First-principles data

InGa$_{2}$BAs$_{4}$ (No. 156)
functional: PBE
N(E) within ~0.2 eV of E$_{F}$: 0.066 states/eV per atom